- Cs2LiAmI6 (Fm-3m): r2SCAN+rVV10 shifted to the HSE06 gap 589 nm absorption coefficient due to k-conserving transitions 9.7 per μm, ideal PCE at 0.5 μm absorber thickness (direct transitions only) 26.2 %
- vacancy-ordered double perovskite Rb2TiI6: r2SCAN+rVV10 shifted to the HSE06 gap 589 nm absorption coefficient due to k-conserving transitions 8.9 per μm, ideal PCE at 0.5 μm absorber thickness (direct transitions only) 24.4 %
- Ra2AmSnO6 (Fm-3m): r2SCAN shifted to the HSE06 gap 589 nm absorption coefficient due to k-conserving transitions 0.00 per μm, ideal PCE at 0.5 μm absorber thickness (direct transitions only) 8.6 %
- iridium triarsenide (IrAs3) (Im-3): r2SCAN shifted to the HSE06 gap 589 nm absorption coefficient due to k-conserving transitions 5.2 per μm, ideal PCE at 0.5 μm absorber thickness (direct transitions only) 22.1 %
- quaternary Heusler TiFeCoAl: r2SCAN shifted to the HSE06 gap 589 nm absorption coefficient due to k-conserving transitions 42 per μm, ideal PCE at 0.5 μm absorber thickness (direct transitions only) 32.8 %
- Cu2ZnO4 (Fd-3m): r2SCAN shifted to the HSE06 gap 589 nm absorption coefficient due to k-conserving transitions 0.00 per μm, ideal PCE at 0.5 μm absorber thickness (direct transitions only) 10.4 %
- Na10EuSn12 (I-43m): r2SCAN shifted to the HSE06 gap 589 nm absorption coefficient due to k-conserving transitions 25 per μm, ideal PCE at 0.5 μm absorber thickness (direct transitions only) 29.4 %
- Cs2PCl7 (Fm-3m): r2SCAN+rVV10 shifted to the HSE06 gap 589 nm absorption coefficient due to k-conserving transitions 0.00 per μm, ideal PCE at 0.5 μm absorber thickness (direct transitions only) 11.6 %